crystal  symmetry  case  functional  N(E) within ~0.4 eV of E_F [states/eV per atom]
W2Ir9Ni  P4/mmm, no. 123  neutral tungsten vacancy (V(W)), 48 atoms/cell  r2SCAN  0.812